Within r2SCAN, LaYMn4 intermetallic (F-43m) is found to have a ΔHf of -0.01 eV per atom. SnP2S6 (R3) was studied in rev-vdW-DF2, where its ΔHf equals -0.30 eV per atom. MgP2O5F2 (Fdd2) was studied in PBE, where its ΔHf equals -2.48 eV per atom. dehydroxylated pyrophyllite (Al2Si4O11) (P-1) was studied in r²SCAN+rVV10, where its ΔHf equals -3.10 eV per atom.